{"formula": "rock-salt CdTe", "sg": "Fm-3m", "measured": "CdTe (F-43m): shear modulus = 14.2 GPa, longitudinal speed of sound = 3.08 km/s; CdTe (cubic, F-43m): Young's modulus = 36.52 GPa; CdTe (zincblende, F-43m): Poisson's ratio = 0.41", "xc": "rVV10", "density of states within about 0.2 eV of the Fermi level [states/eV per atom]": 0.475, "mean Fermi velocity [10⁵ m/s]": 5.302, "shear modulus (Hill average) [GPa]": 18.88, "Young's modulus (Hill average) [GPa]": 50.04, "Poisson's ratio (Hill average)": 0.325, "longitudinal speed of sound in a polycrystal [km/s]": 3.268}
{"formula": "CoNiSi2", "sg": "Pmm2", "case": "+4.5% shear strain between [001] and [010]", "xc": "r2SCAN meta-GGA", "density of states within about 0.2 eV of the Fermi level [states/eV per atom]": 0.247, "mean Fermi velocity [10⁵ m/s]": 5.133, "spin polarisation near the Fermi level [%]": -30.46, "largest spin moment on one atom [μB]": 0.554}
{"formula": "Mg2AuAg", "sg": "Fm-3m", "xc": "DFT-LDA", "density of states within about 0.2 eV of the Fermi level [states/eV per atom]": 0.259, "mean Fermi velocity [10⁵ m/s]": 12.92}
{"formula": "FeS", "case": "two-dimensional (2D) nanosheet, +1.5% uniaxial strain in its plane, at right angles to a shortest lattice vector", "xc": "optB88-vdW", "density of states within about 0.2 eV of the Fermi level [states/eV per atom]": 0.529, "energy relative to the unstrained cell [meV/atom]": 0.672, "uniaxial stress, positive in tension [N/m]": 0.627}
{"formula": "PtTaVS6", "case": "two-dimensional (2D) nanosheet", "xc": "DFT (PBEsol)", "density of states within about 0.2 eV of the Fermi level [states/eV per atom]": 0.535, "spin polarisation near the Fermi level [%]": 97.76, "largest spin moment on one atom [μB]": 1.473}
{"formula": "BaNi2As2", "sg": "C2/m", "xc": "DFT (PBE)", "density of states within about 0.2 eV of the Fermi level [states/eV per atom]": 0.755}
{"formula": "WHfTe4", "sg": "No. 156", "xc": "DFT-LDA", "density of states within about 0.2 eV of the Fermi level [states/eV per atom]": 0.330}
{"formula": "NiAs-type PtBi", "sg": "No. 194", "case": "at 4.5 GPa", "xc": "RPBE", "density of states within about 0.2 eV of the Fermi level [states/eV per atom]": 0.445, "mean Fermi velocity [10⁵ m/s]": 9.158}
{"formula": "SrBaRu2O6", "sg": "No. 225", "xc": "AM05", "density of states within about 0.2 eV of the Fermi level [states/eV per atom]": 0.596, "spin polarisation near the Fermi level [%]": 14.39}
{"formula": "TaMoTe4", "case": "two-dimensional (2D) nanosheet", "xc": "DFT (PBEsol)", "density of states within about 0.2 eV of the Fermi level [states/eV per atom]": 0.738}
{"formula": "TiRuCN", "sg": "R3m", "xc": "revTPSS", "density of states within about 0.2 eV of the Fermi level [states/eV per atom]": 0.711, "mean Fermi velocity [10⁵ m/s]": 2.237}
{"formula": "Ti3SSe5", "sg": "No. 156", "xc": "rev-vdW-DF2", "density of states within about 0.2 eV of the Fermi level [states/eV per atom]": 0.297}